First-principles data

Within the study of adsorption in HSE06+D4 (starting from r²SCAN's structures), Sc2B3C(010) surface in Cmcm is found to have an adsorption energy of H by HSE06+D4 of -1.33 eV, an adsorption energy of CO by HSE06+D4 of -2.82 eV and an adsorption energy of H less that of CO by HSE06+D4 of 1.49 eV.
Within RPBE, the (100) surface of MoRe16OsAs42 in Cm is found to have an adsorption energy of H by RPBE of -0.14 eV.
RaSnO3 in P63/mmc was studied in r²SCAN (on a learned potential's structures, which DFT didn't relax again where its forces were small, with any size correction from that potential's own relaxations), where its migration barrier for interstitial Cu along the easiest path equals 2.49 eV.
Within r2SCAN, GaAs3O9(111) surface in Cc (remark: may be polar) is found to have a surface energy of 0.75 J/m².
PbBi2O4 in Pcc2 was studied in HSE06, where its calculated least direct gap equals 2.51 eV.
platinum digermanide (PtGe2) in Pnnm was studied in r2SCAN, where its shear modulus equals 59 GPa and its Young's modulus equals 154 GPa.
Within r²SCAN+U, Al3VO6 in R3 is found to have a volume of 8.9 Å³ per atom.
LiBaAlAs2 in Fddd was studied in r2SCAN, where its formation energy equals -1.08 eV per atom.
Within r²SCAN's bands and phonons, by Fröhlich's formula, Ag3TaTe3Se in R3m is found to have a Fröhlich coupling α of the more strongly coupled carrier, with r2SCAN's phonons of 0.4.
NiPt3Si4(210) surface in Pm (ISPIN = 1) was studied in r2SCAN, where its surface energy equals 1.47 J/m².
A neutral V_Cu center in Sr2CuGaO3S in P4/nmm was studied in r2SCAN, where its change of the net moment by a vacancy equals 0.00 μB.
Within r²SCANh, HgBe3Te4 in P-43m is found to have a formation energy of -0.38 eV per atom.
TlAg2AlS4(110) surface in I-4 was studied in r²SCAN+rVV10, where its surface energy equals 0.58 J/m².
Within r2SCAN, triberyllium dinitride (Be3N2) in R-3c is found to have a formation energy of -0.99 eV per atom. Experimentally, Be3N2 (Ia-3) has a formation enthalpy of -558.6 kJ/mol (298 K).
Mn3Pd2 in Cmcm was studied in r²SCAN+rVV10, where its volume equals 14.6 Å³ per atom.
The (021) surface of NaAg2Mg2Ga3S8 in P2 was studied in r2SCAN, where its surface energy equals 0.47 J/m².